DFT results

At the DFT-PBEsol level, Fe3Pt2Ni5 [P3m1] shows a calculated energy band gap of 0.00 eV.
At the DFT-PBEsol level, Co3Ni8 [C2/m] shows a formation energy per atom of 0.00 eV per atom.
At the PET-OMat-S (machine-learned potential) level, SrMnAgP [P4/nmm] shows a volume per atom of 20.8 Å³ per atom.
At the DFT-HSE06 level, ScAu6Zn [P4/mmm] (on the lattice of TiAu6Zn) (remark: doubtful: it relaxed to a cell whose proportions differ from the given one's by over 8%) shows a DOS within ~0.2 eV of E_F of 0.319 states/eV per atom.